Simulation summary

Q: What does harmonic transition-state theory on optB88-vdW//rev-vdW-DF2 give for the ALD surface step (CH<sub>3</sub>)<sub>3</sub>CNH<sub>2</sub>* + O* → (CH<sub>3</sub>)<sub>3</sub>CNH* + OH* on Mo(110) with 10.7 nm⁻² of preadsorbed O (simulation cell of 1.12 nm² in the surface plane) (remark: the same calculation in rev-vdW-DF2 missed its lab check on clean surfaces' barriers; the layer has a lower arrangement that the search missed; the layer rearranges into a higher form than its reference, and a lower one may exist; may be too fast, as any rise to the separated fragments isn't counted)?
A: The log10 of the site-normalized forward rate constant in s⁻¹ at unit coverages, 200 °C is 1.1, the log10 of the site-normalized forward rate constant in s⁻¹ at unit coverages, 300 °C is 3.1 and the log10 of the site-normalized forward rate constant in s⁻¹ at unit coverages, 400 °C is 4.5.

Task: estimate the harmonic transition-state theory on rev-vdW-DF2 result for Cl atom transfer from adsorbed Si2Cl6 to the Si-terminated Mo5Si3(110) surface, leaving SiCl2SiCl3* (remark: this method missed its lab check on barriers).
Answer: decadic logarithm of the forward rate coefficient in s⁻¹ at 200 °C 9.4, decadic logarithm of the forward rate coefficient in s⁻¹ at 300 °C 9.9, decadic logarithm of the forward rate coefficient in s⁻¹ at 400 °C 10.2, log10 of the reverse rate constant in s⁻¹ at 300 °C, per site at unit coverages -7.4 and log10 γ at 300 °C, γ = reaction probability per gas-surface collision -2.8